{"compound": "gaseous Fe(dmbd)(CO)2", "system": "name: dicarbonyl(2,3-dimethylbutadiene)iron", "method": "ωB97X-D3(BJ)", "remark": "a ground state's spin is unsure", "Hirshfeld charge on the Fe atom [e]": 0.07, "Hirshfeld charge on the 2,3-dimethylbutadiene ligand [e]": -0.07, "Hirshfeld charge on each carbonyl ligand [e]": 0.00, "Hirshfeld spin population on the Fe atom": 2.00, "Hirshfeld spin population on the 2,3-dimethylbutadiene ligand": -0.10, "lowest Hirshfeld spin population on one carbonyl ligand": 0.04}
{"compound": "gas-phase reaction Pt(CO)3 → Pt(CO)2 + CO", "method": "a collision-limit estimate on ωB97M(2)//PBE0-D3(BJ)", "remark": "not checked against measurements", "log10 of an upper bound on the high-pressure rate constant in s⁻¹ (200 °C)": 8.0, "log10 of an upper bound on the high-pressure rate constant in s⁻¹ (300 °C)": 9.7, "log10 of an upper bound on the high-pressure rate constant in s⁻¹ (400 °C)": 10.8}
{"compound": "CH3C(C)CH2 on the (111) surface of iridium", "method": "RPBE//rev-vdW-DF2", "remark": "the same calculation in rev-vdW-DF2 missed its lab check", "formation energy (against CH4(g) and H2(g)) [eV]": 4.11}
{"compound": "a-InGaZnO4 functionalized with OH at 6.9 groups/nm²", "system": "Cl atom (in ClH2Si; bonded to Si) of reacted SiH2Cl2 (split into ClH2Si (on O) and Cl (on Ga)), adsorption density 0.86 nm⁻²", "method": "HSE06 ΔSCF on r2SCAN+rVV10 geometries", "remark": "its lab check passed, but had no case like this; one small patch, and a learned potential made the glass; the surface is metastable, as it has a lower form; other products may be lower", "core-level Cl 2p3/2 binding energy (from the vacuum level of the adsorbate-free surface, calibrated to one measured line) [eV]": 204.59}
{"compound": "splitting of CHCCHCHC* into co-products CCHCHC* and CH* on the (110) face of tungsten", "method": "harmonic transition-state theory on RPBE//rev-vdW-DF2", "log10 of the forward rate constant in s⁻¹ (200 °C)": 4.0, "log10 of the forward rate constant in s⁻¹ (300 °C)": 5.7, "log10 of the forward rate constant in s⁻¹ (400 °C)": 6.9, "log10 of the backward rate constant in s⁻¹ (300 °C, per site at unit coverages)": 0.9}
{"compound": "CoF(CO)3⁻(g) → CoF(CO)2⁻(g) + CO(g)", "method": "ωB97M-V//ωB97X-D3(BJ)", "remark": "not checked against measurements; spin-contaminated", "dissociation energy at 0 K [eV]": 0.75}
{"compound": "titanium disilicide", "space_group": "No. 70", "system": "substitutional Nb impurity at the Ti site", "method": "optB86b-vdW on r2SCAN geometries", "remark": "not checked against measurements", "solution energy (against bulk Nb and bulk Ti) [eV]": -0.01}
{"compound": "H loss from CNH* to give CN* and H* on the N-terminated (10-11) facet of epsilon-TaN", "method": "r2SCAN+rVV10//rev-vdW-DF2", "remark": "the same calculation in rev-vdW-DF2 missed its lab check; a much lower path may exist", "activation barrier from the adsorbed reactant [eV]": 1.20}
{"compound": "amorphous SiO2 with one OH group per six Si atoms (Si36O75H6 model)", "system": "one He atom, at one cell's lowest site, centred 3.2 Å from the nearest atom of the undisturbed glass, closest contacts He to O 3.20 Å and He to O 3.21 Å", "method": "rev-vdW-DF2 on r2SCAN+rVV10 geometries", "remark": "not checked against measurements; the glass is a bond-switching model", "solution energy (from the free gas, negative if bound) [eV]": -0.06}
{"compound": "metal-ferroelectric-metal stack of (111)-oriented Pca2_1 HfO2 and Rh(111) electrodes at zero bias", "system": "sharp-interface monodomain model, 6 cation planes, fcc Rh strained to the film's in-plane cell, cubic fluorite reference for P", "method": "HSE06 band edges on the r2SCAN+rVV10 line-up", "remark": "this method missed its lab check", "electron barrier (interface that the polarization points away from) [eV]": 2.76, "electron barrier (interface that the polarization points toward) [eV]": 2.86, "hole barrier (interface that the polarization points away from) [eV]": 3.35, "hole barrier (interface that the polarization points toward) [eV]": 3.25}
{"compound": "lithium fluoride", "space_group": "No. 225", "system": "mode I cleavage on (100), interlayer spacing 1.99 Å at the cut, mixed Li/F termination on both faces", "method": "DFT (r2SCAN)", "traction (at a rigid opening of 1.4 Å) [GPa]": 1.70, "traction (at a rigid opening of 1.9 Å) [GPa]": 0.93, "traction (at a rigid opening of 2.6 Å) [GPa]": -0.09, "traction (at a rigid opening of 3.6 Å) [GPa]": -0.33}
{"compound": "c-boron nitride", "system": "substitutional Na impurity at the B site, 1 × 10^20 defects per cm^3, each with charge +1 and 3 unpaired electrons, no phonon scattering by free carriers", "method": "r2SCAN + T-matrix and Boltzmann transport", "remark": "this method missed its lab check on dopants that give free carriers; the defect's scattering is probably a little low; leaves out scattering by the defect's spin or reorientation", "lattice thermal conductivity at 200 K [W/(m K)]": 480, "lattice thermal conductivity at 400 K [W/(m K)]": 293, "lattice thermal conductivity at 600 K [W/(m K)]": 245}